formula, system, method, remark, ΔE_ads before reaction (negative if bound) [eV], "E_rxn, isolated reactants to isolated products [eV]", "reaction energy before product desorption, relative to the separated reactants [eV]"
"ZrN (100) surface, no adsorbates", "etch step *Zr + *NH2 + HF(g) → *Zr-F + NH3(g) (HF turning NH2 into NH3; once the site has reacted with 2 HF), 1.36 nm² supercell", r2SCAN+rVV10, not checked against measurements, -0.95, -0.43, -2.18